Task: estimate the HSE06 result for a vacancy of O next to a vacancy of O in monoclinic HfO2 (P21/c) (charge -3, spin 1/2, on the O site with 4 Hf at a mean 2.20 Å and the O site with 4 Hf at a mean 2.20 Å, about Ci symmetry, nucleus: Hf with 5 O at 2.09 to 2.38 Å, 3.17 Å from the atom with the most spin, mean of 2 alike) (remark: hardly checked against measurements for such a metal; the orbital term is left out, and may be large; the isotropic part lacks core polarization).
Answer: ¹⁷⁷Hf isotropic hyperfine parameter a_iso 50.8 MHz and ¹⁷⁷Hf anisotropic hyperfine parameter b (A∥ = a + 2b) -4.32 MHz